Simulation summary

DFT-r2SCAN gives the 18 O atoms (those within 4 Å of the defect) at an O vacancy with one H 3.4 Å away (charge -1; as H on metal; the missing O was bonded to 1 Ga and 2 Zn; the metals nearest to the vacant site are Zn at 1.6 Å, Zn at 1.7 Å, Zn at 2.1 Å, Zn at 2.2 Å and Zn at 3.3 Å) in In-Ga-Zn oxide (amorphous, 1:1:4 metal atomic ratio) (remark: not checked against measurements; a learned potential made the glass; it may ionize in a larger cell; metals trap two of the electrons, and in HSE06 such forms are almost never as stable as charge +1; includes a lasting rearrangement of the glass; without the cell's charged background, about 0.2 eV higher per unit of positive charge) an average O 1s XPS binding-energy shift (initial-state approximation, referenced to the same atoms without the defect) of -0.04 eV.
HSE06 on r²SCAN+rVV10 geometries gives Hf0.5Zr0.5O2, o-phase, Pbca, antipolar (in-plane cell vectors of the polar phase's (101) plane scaled by -1% biaxial strain, own orientation of lowest energy, one special quasi-random Hf16Zr16O64 cell) (remark: not checked against measurements) a highest occupied electronic level measured from that of the polar Pca2_1 film, with energies lined up at the anions of -0.12 eV and a conduction band minimum relative to that of the polar Pca21 film (aligned at the anions) of -0.17 eV.
DFT-HSE06 gives a Zr–Si defect pair (Zr_Al–Si_Al) in aluminium nitride (AlN) (charge 0, spin 1, about C1 symmetry, nucleus: N with 1 Si at 1.71 Å, 2 Al at 1.86 to 1.92 Å and 1 Zr at 2.18 Å, 2.18 Å from the atom with the most spin) a principal component of A(¹⁴N) with the smallest absolute value of 0.44 MHz, a ¹⁴N principal hyperfine coupling constant (middle by magnitude) of 1.19 MHz, a largest-magnitude principal component of the nitrogen-14 hyperfine interaction of 3.87 MHz and a core-polarization correction to the ¹⁴N Fermi-contact hyperfine coupling of -0.50 MHz.
RPBE//r²SCAN+rVV10 predicts that the reaction H2O(g) → O(surface) + H2(g) on initially bare ZrN(100), after adsorbing 14.3 O per nm² (0.84 nm² cell) (remark: not checked against measurements; a rebuilt layer, which a real surface needn't reach; the slab may be too thin) has a coverage-averaged reaction energy, 0 → this coverage of -0.87 eV.